Calculated properties

crystal  space group  theory  remark  alloy formation enthalpy from the Cm parent compounds PbCd3Zn2Se6 and PbMg3Zn2Se6 [meV/atom]
PbMgCd2Zn2Se6  Cm  DFT (r2SCAN)  doubtful: the cell and its end members may not have kept one structure  -2.002